Calculated properties

| crystal | symmetry | case | method | remark | result |
|---|---|---|---|---|---|
| Au₂SiP₂ | Cmcm | - | DFT (PBE) | - | V/N 20.2 Å^3/atom |
| MnPtSe2S2 | - | sheet | HSEsol | - | ionization potential 6.04 eV |
| Cd₅S₃Te₂ | I4̄m2 | - | PBE+D4 | doubtful: it includes the strain energy of another functional's geometry | formation energy -0.55 eV atom⁻¹ |
| ScInAlN3 | P-3m1 | C substituting for N (next to 6 In), 1 in 24 | r2SCAN meta-GGA | doubtful | net magnetic moment of the simulation cell (spin only) 0.377 Bohr magnetons; largest local magnetic moment (spin contribution) 0.117 Bohr magnetons |
| MnS | R3̄m | substitutional Sb on the Mn site, 1 out of 14 | DFT (PBEsol) | - | net magnetic moment of the simulation cell (spin only) 4.014 Bohr magnetons; largest local magnetic moment (spin contribution) 3.941 Bohr magnetons |
| Hf₄Zr₄C₃N₅ | P1 | neutral C vacancy (next to 3 Hf and 3 Zr), 32-site supercell, all Δμ = 0 relative to the elemental phases | r2SCAN+D3(BJ) | doubtful: it includes the strain energy of another functional's geometry | formation enthalpy 2.04 eV |
| Pd₂SeTe(112̄0) surface | P6̄m2 | 8.1 Å thick | SevenNet-l3i5 (machine-learned potential) | - | E_surf 0.26 J/m^2 |
| KNa2AsO4 | I-42m | (100) surface, 5.7 Å film | r2SCAN+D3(BJ)-ATM | - | conduction band minimum below the vacuum level 2.19 eV |
| SiGe | Cm | substitutional Sb on the Ge site (next to 1 Ge and 3 Si), biaxially strained by -1% in the (101̄0) plane ({211} in cubic notation), substituted fraction 1/27 | DFT (PBEsol) | - | length of lattice vector a 6.869 Å; b lattice parameter 3.892 Å; c 9.521 Å; ⟨d_NN⟩ (dopant site, 4-fold coordination) 2.575 Å; per-atom volume change ΔV/V_0 0.696 % |
| MgInAlO₄(112̄0) surface | R3m | 8.2 Å thick | DFT (PBEsol) | - | ionization potential 5.77 eV |
| BaFe₂PAs(100) surface | I4mm | 3.8 Å thick | DFT (PBEsol) | doubtful | conduction band minimum below the vacuum level 4.15 eV |
| LaLu₃N₄ | Pm3̄m | - | PET-OMat-S+D3(BJ) (machine-learned potential) | doubtful: the cell and its end members may not have kept one structure | ΔE_mix vs. Fm3̄m LuN and Fm3̄m LaN 144.8 meV atom⁻¹ |